## α-cristobalite SiO2(101) with a single-silanol surface concentration of 4.9 × 10¹⁴ cm⁻², reaction O-H* + GeMe4 → O-GeMe3* + CH4 (first ligand exchange), computational cell spanning 1.63 nm^2
rev-vdW-DF2//r2SCAN+rVV10 results
remark: not checked against measurements
E_ads before reaction (negative = bound): -0.39 eV
reaction energy from separated reactants to separated products: -1.09 eV
pre-desorption reaction energy E_rxn (vs. separated reactants): -1.23 eV
energy change on desorption of the product molecule (adsorbed → gas): 0.14 eV

## clean α-Al2O3(0001), etch step Cl2(g) → Cl (on 1 Al) + Cl (on 1 O) (Cl2 breaking its Cl-Cl bond), in-plane supercell area: 1.37 nm2
HSE06-D3(BJ)//r2SCAN+rVV10 results
remark: not checked against measurements
reactant adsorption energy before reaction (negative means binding): -0.57 eV
energy of reaction, separated reactants to product: -0.97 eV

## β-Si3N4(0001) with 6.0 NH2 and 6.0 NH per nm², etch step (*N)2GeF2 + H2O(g) → (*N)GeF2(OH) + *NH (H2O breaking the Ge-N back bond; once the site has reacted with 1 HF; Ge in place of the reacting Si atom; the site also has a dative bond to *NH2), 1.50 nm² cell
RPBE//r2SCAN+rVV10 results
remark: not checked against measurements
E_ads of the reactant (negative if bound): -0.25 eV
relative energy of the product (separated reactants = 0): 0.22 eV

## H-precovered Si0.5Ge0.5(001)-(2×1), reaction site excepted, reaction SiH2Cl2(g) → SiH2Cl* + Cl* (dissociative adsorption) at the two atoms of one dimer (bare Si and bare Si), 2.46 nm² simulation cell
RPBE//r2SCAN+rVV10 results
remark: not checked against measurements; one random arrangement of the alloy
reactant adsorption energy (negative if bound): 0.25 eV
product energy referenced to the separated reactants: -1.60 eV